First-principles data

Fe2HfF8 (I-42m) by DFT (PBEsol) (remark: without LO-TO splitting) -> highest zone-center phonon frequency 593 cm⁻¹
MgTiIrGa (F-43m) by DFT (PBEsol) (remark: without LO-TO splitting) -> highest zone-center phonon frequency 340 cm⁻¹
Y₆Rh₅Pd (Cmmm) by DFT (PBEsol) (remark: without LO-TO splitting) -> highest zone-center phonon frequency 210 cm⁻¹
Cu₄ZnAl (C2/m) by DFT (PBEsol) (remark: without LO-TO splitting) -> highest zone-center phonon frequency 320 cm⁻¹
Sr3In4Al2 (C2/m) by DFT (PBEsol) (remark: without LO-TO splitting) -> highest zone-center phonon frequency 263 cm⁻¹
Pd₄Bi₃ (I4/mmm) by MACE-MPA-0 (machine-learned potential) (remark: without LO-TO splitting) -> highest zone-center phonon frequency 119 cm⁻¹
Mg₄IrRhGe₂ (P-6m2) by DFT (PBEsol) (remark: without LO-TO splitting) -> highest zone-center phonon frequency 318 cm⁻¹
BeAg₂SnS₄ (I-42m) by DFT (PBEsol) (remark: without LO-TO splitting) -> highest zone-center phonon frequency 555 cm⁻¹
Tl3OAt (P63/mmc) by DFT (PBEsol) (remark: without LO-TO splitting) -> highest zone-center phonon frequency 314 cm⁻¹
BaAu₂GeTe₄ (I222) by DFT (PBEsol) (remark: doubtful: it relaxed to a cell whose proportions differ from the given one's by over 8%; without LO-TO splitting) -> highest zone-center phonon frequency 216 cm⁻¹
La₂SnSe₅ (Pbam) by DFT (PBEsol) (remark: without LO-TO splitting) -> highest zone-center phonon frequency 203 cm⁻¹
Y₄CuZn₂Ga (R-3m) by MACE-MPA-0 (machine-learned potential) (remark: without LO-TO splitting) -> highest zone-center phonon frequency 138 cm⁻¹